Computed values

crystal, system, theory, remark, result
reaction of [Zn(H2O)6]²⁺ with SO3²⁻ in water to give [Zn(SO3)(H2O)5] and H2O, "ligand, in any protonation state: sulfite", PBE0-D3(BJ)/SMD//B3LYP-D4 with 12 explicit outer waters, the same calculation in ωB97M-V/SMD missed its lab check; the method's mean absolute error on like measurements is 2.2 log units, log10 of the binding constant at 25 °C 6.8
stepwise complex formation [TiF4(H2O)2]⁻ + F⁻ ⇌ [TiF5(H2O)]²⁻ + H2O in water, -, ωB97M-V/SMD//B3LYP-D4 with no outer waters, this method missed its lab check; the method's mean absolute error on like measurements is 8.1 log units, log10 of the binding constant at 25 °C 9.2; standard Gibbs energy of reaction at 25 °C -52.5 kJ/mol
the aqueous equilibrium [Ru(H2O)6]³⁺ + H2P2O7²⁻ ⇌ [Ru(H2P2O7)(H2O)5]⁺ + H2O, "ligand, in any protonation state: pyrophosphate", ωB97M-V/C-PCM//B3LYP-D4 with no outer waters, the same calculation in ωB97M-V/SMD missed its lab check, log10 of the binding constant at 25 °C 33.6
[Co(H2O)6]²⁺ + CH2N5⁻ = [Co(CH2N5)(H2O)5]⁺ + H2O (aqueous), "ligand, in any protonation state: 5-aminotetrazolate", r2SCAN-D4/SMD//B3LYP-D4 with 12 explicit outer waters, the same calculation in ωB97M-V/SMD missed its lab check; the method's mean absolute error on like measurements is 1.9 log units, log10 of the binding constant at 25 °C 6.2
solution-phase equilibrium H3SiO4⁻ + [Sr(H2O)9]²⁺ ⇌ [Sr(H3SiO4)(H2O)6]⁺ + 3 H2O (solvent: water), "ligand, in any protonation state: silicate", PBE0-D3(BJ)/SMD//B3LYP-D4 with no outer waters, the same calculation in ωB97M-V/SMD missed its lab check; the method's mean absolute error on like measurements is 8.8 log units, log10 of the binding constant at 25 °C 6.3
the aqueous equilibrium [LaF(H2O)8]²⁺ + F⁻ ⇌ [LaF2(H2O)6]⁺ + 2 H2O, -, PBE0-D3(BJ)/SMD//B3LYP-D4 with 12 explicit outer waters, the same calculation in ωB97M-V/SMD missed its lab check; the method's mean absolute error on like measurements is 2.2 log units, log10 of the binding constant at 25 °C 2.1
reaction [In(H2O)6]³⁺ + C2H4NO2⁻ ⇌ [In(C2H4NO2)(H2O)4]²⁺ + 2 H2O in aqueous solution, "ligand, in any protonation state: glycinate", r2SCAN-D4/SMD//B3LYP-D4 with 12 explicit outer waters, the same calculation in ωB97M-V/SMD missed its lab check; the method's mean absolute error on like measurements is 1.9 log units, log10 of the binding constant at 25 °C 7.6
reaction of [Fe(H2O)6]³⁺ with H2PO2⁻ in water to give [Fe(H2PO2)(H2O)5]²⁺ and H2O, "ligand, in any protonation state: hypophosphite", ωB97M-V/SMD//B3LYP-D4 with no outer waters, this method missed its lab check; the method's mean absolute error on like measurements is 8.1 log units, log10 of the binding constant at 25 °C 13.8; standard Gibbs energy of reaction at 25 °C -78.7 kJ/mol
[Au(H2O)2]⁺(aq) + C3H3N2⁻(aq) ⇌ [Au(C3H4N2)(OH)](aq) + H2O, "ligand, in any protonation state: pyrazole", ωB97M-V/SMD//B3LYP-D4 with no outer waters, this method missed its lab check; the method's mean absolute error on like measurements is 8.1 log units, log10 of the binding constant at 25 °C 26.3; standard Gibbs energy of reaction at 25 °C -150.2 kJ/mol
aqueous equilibrium [Fe(CN)4(H2O)2]⁻ + CN⁻ ⇌ [Fe(CN)5(H2O)]²⁻ + H2O, "ligand, in any protonation state: cyanide", r2SCAN-D4/SMD//B3LYP-D4 with 12 explicit outer waters, the same calculation in ωB97M-V/SMD missed its lab check; the method's mean absolute error on like measurements is 1.9 log units, log10 of the binding constant at 25 °C 11.4
[Co(H2O)6]²⁺ + CN⁻ = [Co(CN)(H2O)5]⁺ + H2O (aqueous), "ligand, in any protonation state: cyanide", PBE0-D3(BJ)/SMD//B3LYP-D4 with no outer waters, the same calculation in ωB97M-V/SMD missed its lab check; the method's mean absolute error on like measurements is 8.8 log units, log10 of the binding constant at 25 °C 11.6
reaction of [La(H2O)9]³⁺ with C2H4NO2⁻ in water to give [La(C2H4NO2)(H2O)8]²⁺ and H2O, "ligand, in any protonation state: glycinate", PBE0-D3(BJ)/SMD//B3LYP-D4 with no outer waters, the same calculation in ωB97M-V/SMD missed its lab check; the method's mean absolute error on like measurements is 8.8 log units, log10 of the binding constant at 25 °C 6.4